formula; symmetry; system; method; remark; theoretical smallest direct gap [eV]; observed
tetragonal GeSi2; I41/amd; -; PBEsol; -; 0.351; -
tetragonal Sn2ZnMgAs4; I-4; +2% isotropic strain within the (100) plane; PBEsol+SOC; doubtful: the gap is so narrow that the bands may be crossed or inverted; 0.046; -
CdHfO3; Cmcm; -; DD-r2SCANH; -; 5.084; -
monoclinic ordered Sn0.5Ge0.5; C2/m; 4 GPa; HSE06; -; 0.421; -
trigonal CaSrNI; P-3m1; -1.5% equibiaxial strain in (0001), other strain components zero; r2SCAN+SOC; -; 2.414; -
rhombohedral PbNaSeI; R3m; -; HSE06; -; 2.777; -
monoclinic Y4Si3GeO14; Pm; -; HSE06; -; 6.550; -
cubic Ta2Mg2O7; Fd-3m; -; HSE06; -; 4.476; -
rhombohedral ZnGaInO4; R3m; -; TASK; -; 2.689; ZnGaInO4 (R-3m): band gap = 3.5 eV (single crystal)
trigonal ZnCd2Mg3Se6; P3m1; -; HISS; -; 2.513; -
rhombohedral Al3GaP2Sb2; R3m; applied [11-20]–[1-100] shear of +2.4%; r2SCAN; doubtful: the gap is so narrow that the bands may be crossed or inverted; 0.048; -
cubic CdSr3S4; Pm-3m; -; DD-RSH-CAM; -; 1.284; -
rhombohedral InSc2La2N5; R3m; fixed Y2Sc2InN5 cell; rev-vdW-DF2; -; 0.320; -
Hf2PtSe3STe2; Cm; +3% biaxial strain in the (001) plane; M05; -; 1.952; -
monoclinic Pd4Y3LaO10; Pm; +2.4% equibiaxial strain in (001), other strain components zero; LDA; -; 1.065; -
trigonal ZnCdMgS3; P3m1; -; r2SCAN; -; 2.266; -